At the MACE-MPA-0 (machine-learned potential) level, Si2C in I41/amd, No. 141 (remark: doubtful: it relaxed to a cell whose proportions differ from the given one's by over 8%) shows an E_form of 0.10 eV atom⁻¹.